Simulation summary

Formula & Space group & System & Functional & Result \\
\hline
Ba$_{3}$ScNb$_{2}$O$_{9}$ & P$\bar{3}$m1 & V$_\text{Nb}^{0}$, 30-atom cell & DFT-r2SCAN & density of states within about 0.4 eV of the Fermi level 0.652 states/eV per atom \\
MgPt$_{6}$Bi & P4/mmm & Co$_\text{Pt}$ (next to 4 Mg and 8 Pt), 1 in 24 & DFT-PBEsol & density of states within about 0.4 eV of the Fermi level 0.549 states/eV per atom; spin polarisation near the Fermi level -14.88 %; net spin moment of the cell 2.698 μB; largest spin moment on one atom 1.810 μB \\
Sr$_{2}$PtCuAl$_{4}$ & Pm & - & DFT-PBEsol & density of states within about 0.4 eV of the Fermi level 0.441 states/eV per atom \\
Sr2Rh4CuSb3 & P-4m2 & - & r2SCAN+SOC & density of states within about 0.4 eV of the Fermi level 0.623 states/eV per atom \\
β-MoB$_{2}$ & R$\bar{3}$m & - & DFT-r2SCAN & density of states within about 0.4 eV of the Fermi level 0.284 states/eV per atom \\
SrLaGa$_{2}$ & P$\bar{1}$ & Ga$_\text{i}^{0}$, 32-atom cell & DFT-r2SCAN & density of states within about 0.4 eV of the Fermi level 0.612 states/eV per atom \\
TiNbGaC & P6$_{3}$mc & Al$_\text{Ga}$, 25% Al & DFT-r2SCAN & density of states within about 0.4 eV of the Fermi level 0.324 states/eV per atom \\
Y2Pd4CuGa3 & P-4m2 & neutral Cu-on-Ga antisite (5-fold site), 40-atom cell & r2SCAN+SOC & density of states within about 0.4 eV of the Fermi level 0.482 states/eV per atom \\